Calculated properties

With DFT-HSE06, we obtain for LiAgV<sub>2</sub>O<sub>4</sub>F<sub>4</sub> in P2/c a calculated electronic band gap of 3.17 eV.